Simulation summary

crystal	symmetry	case	experiment	functional	remark	result
cubic AlF3	-	+1% biaxial strain parallel to (001)	-	PET-MAD-S 1.6 (machine-learned potential)	-	strain energy 2.381 meV/atom; ⟨σ_∥⟩ (tension positive) 3.214 GPa
MgSnO3	P4mm, No. 99	in the MgGeO3 lattice	MgSnO3 (phase not stated): optical gap 3.38 eV (film, direct allowed, spray-deposited from 1:1 Mg:Sn solution, annealed at 500 C, Tauc plot)	GLLB-SC	-	calculated band gap E_g 3.28 eV
ZrGeO4	Pmmn, No. 59	-	-	DFT-PBE	-	electron effective mass m* 0.28 m0
CuBiSCl2	Cmcm	-	-	rev-vdW-DF2	-	heat of formation -0.74 eV atom⁻¹
ordered Ge0.625Si0.375	Cm, No. 8	+4.5% strain along [100], no Poisson relaxation	-	GFN1-xTB (tight binding)	-	strain energy 18.18 meV/atom; uniaxial tensile stress (negative in compression) 5.189 GPa
AgGaOS	P3m1, No. 156	at 2.5 gigapascals	-	DFT-PBE	doubtful	Fermi-surface average of v_F 2.756 10⁵ m/s
NaLaVO4	I4mm, No. 107	antiferromagnetic order between adjacent (101) planes	-	DFT-PBE	-	average volume per atom 12.7 Å³/atom
TiVSi2	Immm, No. 71	ε_[001] = +2%, uniaxial	-	DFT-PBEsol	-	average volume per atom 13.4 Å³/atom